DFT results

compound & system & functional & remark & result \\
\hline
reaction AlH3(N(CH3)3)* → AlH3* + N(CH3)3* on Ru(0001) precovered with 13.8 Al per nm² & 1.02 nm² surface supercell & harmonic transition-state theory on r2SCAN+rVV10//rev-vdW-DF2 & the same calculation in rev-vdW-DF2 missed its lab check on clean surfaces' barriers; the surface itself rearranges; no saddle, as the path falls straight to the products; may be too fast, as any rise to the separated fragments isn't counted & log10 of the reactive sticking probability at 300 °C 0.0 \\
silicon & substitutional zinc impurity complexed with the hydrogen interstitial, charge 0, spin 1/2, about C1 symmetry, nucleus: Si with 4 Si at 2.35 to 2.36 Å, 3.76 Å from the atom with the most spin & HSE06 hybrid DFT & probably depends on the cell's size; the isotropic part lacks core polarization & ²⁹Si A-tensor principal component of least magnitude -3.90 MHz; intermediate-magnitude principal value of the ²⁹Si hyperfine tensor -4.13 MHz; silicon-29 hyperfine interaction along the principal axis of strongest coupling -15.6 MHz \\
anatase cell of 16 TiO₂ units with gallium replacing 1 of the titanium atoms and 1 Li in the interstices & lowest-energy configuration found, relaxed to zero stress, space group C2, parent anatase axes with a ≤ b, single domain at 0 K and constant strain & DFT (PBEsol) & the same calculation in r2SCAN+rVV10 missed its lab check & mean zero-frequency dielectric permittivity ε(0) 53.9; static dielectric constant along a 66.2; static permittivity ε_b 66.2; ε_c(0) 29.4 \\
bare Cu(111) & inhibitor layer of aniline (bound by aniline → C6H6N* + ½ H2), 1.48 nm² cell & RPBE//r2SCAN+rVV10 & r2SCAN+rVV10 missed its lab check on layers' densities and losses; the full layer is unfavourable at 200 °C and 100 Pa & incremental reaction energy per molecule from 4.7 to 5.4 molecules per nm² 3.17 eV; incremental reaction energy per molecule from 5.4 to 6.1 molecules per nm² 7.93 eV \\